Computed values

HfZr2Ge(201) surface in P4_2/n by PBEsol -> E_vac − EF 3.62 eV
Ca2Pd6B(111) surface in Fm-3m by PBEsol -> E_vac − EF 4.01 eV
SrZr3N4(01-18) surface in R-3m by r2SCAN -> E_vac − EF 1.78 eV
ScGe2 in Cmcm, (111) surface by LDA -> E_vac − EF 4.30 eV